First-principles data

mBEEF predicts that Pb$_2$GeSSe$_2$ (Imm2) has an electron effective mass m* of 0.18 m_0. HSE06 gives Li$_2$MgGeTe$_4$ (I$\bar{4}$) (remark: doubtful) an electron effective mass m* of 0.53 m_0. PBEsol predicts that Cu$_2$CdTiS$_4$ (I$\bar{4}$2m) has an electron effective mass m* of 0.82 m_0. PBEsol predicts that LiAgPbF$_6$ (P312) has an electron effective mass m* of 0.74 m_0. HLE16 gives Cd4Hg2S4TeSe (P1) an electron effective mass m* of 0.17 m_0. rSCAN predicts that KAuSi$_2$ (P4/mmm) has an electron effective mass m* of 0.39 m_0. HSE06 gives Cs2KRbAu2P2 (Pm) an electron effective mass m* of 0.48 m_0. LDA gives BaBi2S4 (R-3m) an electron effective mass m* of 0.27 m_0. BLYP gives KAgSnF$_6$ (P312) an electron effective mass m* of 0.74 m_0. rVV10 gives CAsO$_3$ (R$\bar{3}$m) an electron effective mass m* of 0.32 m_0. PBEsol predicts that Rb$_2$CaMgAs$_2$ (P$\bar{4}$m2) has an electron effective mass m* of 0.16 m_0. PBEsol predicts that HfGeSi$_2$O$_8$ (Immm) has an electron effective mass m* of 0.37 m_0.